WC run on WRh2 in Immm, on the lattice of WCo2 finished: average DOS within approximately ±0.2 eV of the Fermi level = 0.785 states/eV per atom, mean carrier speed at the Fermi energy = 4.902 10⁵ m/s